* PdPt3S4 (P42/m), neutral S vacancy, 32-atom cell, from the pure elements: N12 defect formation energy 3.20 eV
* BiSn2In9 (P4/mmm), In(i) (q = 0) center, 24-atom cell, μ_i = μ_i(pure element): HSE06 (remark: doubtful: it includes the strain energy of another functional's geometry) defect formation energy 1.28 eV
* Pd6Y2P3 (P31m), P(i) (q = 0) center, 33-atom cell, μ_i = μ_i(pure element): HSE06 (remark: doubtful: it includes the strain energy of another functional's geometry) defect formation energy -0.58 eV
* Sn3TiS7Se (R3m), V(S) (q = 0) center (site 3 of 3), 24-atom cell, μ_i = μ_i(pure element): MS2 (remark: doubtful: it includes the strain energy of another functional's geometry) defect formation energy 1.52 eV
* AsTe2 (P21), V(Te) (q = 0) center (site 1 of 4), As-rich limit, 36-atom supercell: r2SCAN+D4 (remark: doubtful: it includes the strain energy of another functional's geometry) defect formation energy 1.11 eV
* Bi4Y5Se (I4/m), V(Y) (q = 0) center (next to 4 Bi and 2 Se), 30-atom cell, μ_i = μ_i(pure element): WC (remark: doubtful: it includes the strain energy of another functional's geometry) defect formation energy 2.71 eV
* PtFe8Ti3 (P3m1), V(Ti) (q = 0) center (next to 12 Fe, 1 Pt and 3 Ti), 36-atom cell, μ_i = μ_i(pure element): PBEsol defect formation energy 4.09 eV
* PbSr4O5 (I4), V(O) (q = 0) center (5-fold site), 40-atom cell, μ_i = μ_i(pure element): PBEsol defect formation energy 4.41 eV
* InSrBa2O (P4/mmm), V(Ba) (q = 0) center, 40-atom cell, μ_i = μ_i(pure element): PBEsol defect formation energy 1.45 eV
* In5CuS4Se4 (P-42m), V(In) (q = 0) center (next to 4 Se), 28-atom cell, μ_i = μ_i(pure element): r2SCAN defect formation energy 3.51 eV
* In7GaAs5Sb3 (Pm), neutral In vacancy (site 7 of 7), 32-atom cell, from the pure elements: SOGGA (remark: doubtful: it includes the strain energy of another functional's geometry) defect formation energy 2.46 eV
* ZnMgSe2 (Cm), V(Se) (q = 0) center (site 2 of 8), 32-atom cell, μ_i = μ_i(pure element): PBEsol defect formation energy 3.65 eV
* Si11C (P-4m2), Cu(i) (q = 0) center, Si-rich limit, 48-atom supercell: r2SCAN defect formation energy 1.69 eV
* Ag2In2SO3 (Pm), neutral Ag vacancy (next to 2 O), 32-atom cell, from the pure elements: BEEF-vdW (remark: doubtful: it includes the strain energy of another functional's geometry) defect formation energy 0.26 eV
* Co2IrSc4 (R-3m), V(Co) (q = 0) center, 28-atom cell, μ_i = μ_i(pure element): LDA (remark: doubtful: it includes the strain energy of another functional's geometry) defect formation energy 0.97 eV
* AlCuAg2 (P2/m), V(Cu) (q = 0) center, 32-atom cell, μ_i = μ_i(pure element): HSE06 (remark: doubtful: it includes the strain energy of another functional's geometry) defect formation energy 0.69 eV